DFT results

At the HSE06 on r²SCAN+rVV10 geometries level, an antiparallel bilayer of CdI2-type ZnI2 in AbC AcB stacking (sites lettered from the bottom, anions in capitals) (remark: not checked against measurements) shows a V_top − V_bottom (mean electrostatic potential at each layer's atoms) of 5.0 mV.